First-principles data

r2SCAN gives V₃W₅Cu₂ [Pbcm] (remark: the magnetic order is undecided) a net magnetic moment μ of 0.04 Bohr magnetons per atom.